When ordered Ga0.25Al0.75As (Amm2) (+3% uniaxial strain along [100]) is calculated with PBEsol (remark: doubtful: the k-mesh, or the interpolation on it, may be too coarse), the average high-frequency dielectric constant is 10.73.

We ran SevenNet-0 (machine-learned potential) on ordered Ta0.5Nb0.5V2 (F-43m) and found that its Voigt–Reuss–Hill shear modulus is 47.26 GPa, its VRH-averaged elastic modulus E is 131.8 GPa, its stiffness matrix element C11 is 265.3 GPa, its stiffness matrix element C12 is 179.3 GPa, its stiffness matrix element C44 is 50.34 GPa and its isotropic Poisson ratio (VRH) is 0.394.

When YGaN2 (P3m1) is calculated with LDA, the theoretical E_g^dir is 1.548 eV.

We ran MS2 on HfGeO4 (hafnium germanate) (P-4m2) (remark: doubtful) and found that its orientationally averaged effective hole mass (harmonic average) is 1.505 m_e.

When Si2N2O (Cmc21) (-1% uniaxial strain along [001]) is calculated with PBEsol, the distance from O to its farthest first-shell neighbor is 1.634 Å and the strain averaged over the two transverse directions is 0.122 %.

We ran GW (G0W0@PBE) on zinc-blende CdS (F-43m) and found that its theoretical E_g^dir is 1.925 eV. Experimentally, CdS (F-43m) has a band gap of 2.42 eV (sphalerite, 298 K).

When MnGa4 (Im-3m) (-3% uniaxial strain along [111]) is calculated with PBE (remark: doubtful), the density of states N(E) averaged over approximately E_F ± 0.4 eV is 0.356 states/eV per atom.

When CsCl-type ThBi is calculated with r²SCAN (remark: without LO-TO splitting), the ω_max(Γ) is 96 cm-1.

When ordered Ga0.6Al0.4P0.2As0.8 (R3m) is calculated with PBE, the volume is 23 Å3/atom.

When Nb5Si3 (pentaniobium trisilicide) (I4/mcm) (+3% biaxial strain in the (001) plane, other dimensions held) is calculated with CHGNet 0.3.0 (machine-learned potential), the energy difference ΔE with respect to the unstrained lattice is 30.24 meV/atom and the ⟨σ_∥⟩ (tension positive) is 9.430 GPa.

When Ti3Nb2CN4 (R3m) is calculated with PBEsol, the theoretical E_g is 0.0 eV.

We ran PBE on In2AlSb3 (P3m1) (remark: doubtful) and found that its Voigt–Reuss–Hill shear modulus is 18.16 GPa, its VRH-averaged elastic modulus E is 47.38 GPa, its stiffness matrix element C11 is 64.69 GPa, its stiffness matrix element C12 is 34.10 GPa, its stiffness matrix element C13 is 21.62 GPa and its stiffness matrix element C33 is 78.89 GPa.